Calculated properties

Cs4RbCuO2Se (P4/mmm, No. 123) by r2SCAN -> frequency of the lowest Γ-point optical mode (negative values denote imaginary frequencies) 19.40 1/cm
Ba3MgAg2 (P4/mmm, No. 123) by PBEsol -> frequency of the lowest Γ-point optical mode (negative values denote imaginary frequencies) 40.33 1/cm
Ba2TlTaO6 (Fm-3m, No. 225), [001] axis strained uniaxially by -0.8% by PBEsol -> frequency of the lowest Γ-point optical mode (negative values denote imaginary frequencies) -115.7 1/cm
Sc3GaO (Pmmm, No. 47) by MACE-MPA-0 (machine-learned potential) -> frequency of the lowest Γ-point optical mode (negative values denote imaginary frequencies) 106.7 1/cm